DFT results

DFT-HSE06 gives cesium tetrafluoromanganate(II) (I4/mmm) a HSE06 band gap reduction on ferromagnetic spin alignment of 0.69 eV and an E$_g$ (HSE06, FM) of 4.50 eV.

DFT-HSE06 gives iron tetrafluoride (P-42$_1$m) a HSE06 band gap reduction on ferromagnetic spin alignment of 0.11 eV and an E$_g$ (HSE06, FM) of 3.43 eV.

DFT-HSE06 gives Bi1 I1 Mn1 Te2 (R3m) a HSE06 band gap reduction on ferromagnetic spin alignment of 0.10 eV and an E$_g$ (HSE06, FM) of 1.63 eV.

DFT-HSE06 gives F6 Mg1 Mn1 Rb2 (P4/mmm) a HSE06 band gap reduction on ferromagnetic spin alignment of 0.91 eV and an E$_g$ (HSE06, FM) of 5.12 eV.

DFT-HSE06 predicts that Cs2 F6 Mg1 Mn1 (R-3m) has a HSE06 band gap reduction on ferromagnetic spin alignment of 0.21 eV and an E$_g$ (HSE06, FM) of 6.00 eV.

DFT-HSE06 predicts that As2 Fe1 Ga1 O8 (P2/m) has a HSE06 band gap reduction on ferromagnetic spin alignment of 0.24 eV and an E$_g$ (HSE06, FM) of 1.95 eV.

DFT-HSE06 gives Cs2 F6 Fe1 In1 (Fm-3m) a HSE06 band gap reduction on ferromagnetic spin alignment of 0.21 eV and an E$_g$ (HSE06, FM) of 2.56 eV.

DFT-HSE06 gives Cr1 F6 K2 Zn1 (P4/mmm) a HSE06 band gap reduction on ferromagnetic spin alignment of 0.83 eV and an E$_g$ (HSE06, FM) of 2.72 eV.